DFT results

- tetragonal CrPd14Ga (#123), neutral Cr-on-Pd antisite (site 2 of 5), 32-atom supercell: v2-sregTM DOS near EF (about ±0.4 eV) 1.203 states/eV per atom, spin polarisation of the electronic states near the Fermi level 21.11 %, maximum site-projected spin moment 3.190 Bohr magnetons
- tetragonal Nb5Se4 (#87), Hf dopant on a Nb site (12-fold site), site fraction 1/15: r2SCAN substitution energy E_sub -0.14 eV